{"formula": "Mn₃Fe₂Ti(PO₄)₆", "sg": "P1", "xc": "r²SCAN+U", "calculated E_g^dir [eV]": 1.05}
{"formula": "CsNiIrF₆", "sg": "Imma", "xc": "r²SCAN+U", "average atomic basin volume of cesium from Bader analysis [Å3]": 36.7, "average atomic basin volume of nickel from Bader analysis [Å3]": 8.7, "average atomic basin volume of iridium from Bader analysis [Å3]": 14.2, "average atomic basin volume of fluorine from Bader analysis [Å3]": 13.5}